Calculations on ScC (Pmmn) with PBEsol yield a density ρ of 3.88 g/cm^3 and a total DOS at the Fermi energy of 0.38 per eV per atom. When ScC (hexagonal) is measured, the density is 3.577 g/cm³ (X-ray).

With r²SCAN, we obtain for the (001) surface of monoclinic MnCoSi4 (C2/m, #12) (without spin polarization) (remark: may be polar) a specific surface energy of 2.14 J m⁻².

Calculations on Gd2AlSbO7 (Imma) with a learned potential, harmonic, on a structure that the potential relaxed and DFT didn't yield a wavenumber of the lowest-lying q = 0 optical phonon computed with an ML potential (negative for an unstable mode) of -23 cm⁻¹, a ML-potential frequency of the top Gamma-point phonon excluding the LO shift of 799 cm⁻¹, a minimum phonon frequency over cell-doubling q-points with a machine-learned interatomic potential (negative values denote imaginary frequencies) of -17 cm⁻¹, a largest imaginary phonon frequency from a machine-learning potential (given as negative, 0 if none) of -23 cm⁻¹ and a highest phonon wavenumber calculated with a machine-learning force field of 813 cm⁻¹.

With r²SCAN+rVV10, we obtain for rhombohedral GeP3 (R-3m, #166) a K0 of 57 GPa.

Calculations on Tl2HgS2 (P-1) with r²SCAN+rVV10 yield a density ρ of 7.92 g/cm^3 and a cohesive energy per atom of 2.63 eV atom⁻¹.

Calculations on orthorhombic SrScO(BO3) (Pnma, #62) with HSE06 yield a computed band gap Eg of 5.94 eV.

Calculations on orthorhombic Cu2Si2As3P (Pmn2_1, #31) with r²SCAN yield a G-modulus of 29 GPa and a modulus of elasticity of 79 GPa.

Calculations on ScTiGaAl5 (P4/mmm) (spin-orbit: if heavy) with r²SCAN yield a minimum over directions of the phonon-limited resistivity ρ at room temperature (r2SCAN, with SOC correction if any) of 11.62 μΩ-cm, a resistivity anisotropy ρ_max/ρ_min (r2SCAN, with any spin-orbit correction) of 1.09, a phonon-limited electrical resistivity at 77 K from the Ziman formula of 1.11 μΩ-cm, a temperature coefficient of the phonon-limited resistivity at room temperature (r2SCAN, with any spin-orbit correction) of 0.400 % per K, a τ_Drude (300 K, r2SCAN, SOC-corrected where applicable) of 14.8 fs and a r2SCAN plasma energy including any spin-orbit correction of 5.18 eV.

Calculations on triclinic ZnGeO3 (P1, #1) with r²SCAN yield a volume of 9.5 Å^3/atom.

With r²SCAN+rVV10, we obtain for Sc6OsTe2 (P-62m) a highest plasma frequency ωp in any direction of 2.01 eV and a plasma frequency anisotropy ωp,max/ωp,mid of 1.3.

Calculations on cubic HoMgRuH6 (F-43m, #216) with linear response in r²SCAN yield a λe-ph of 1.30.

Calculations on tetragonal Be2SiC2 (P-4m2, #115) with r²SCAN+rVV10 yield a volume of 8.1 Å^3/atom.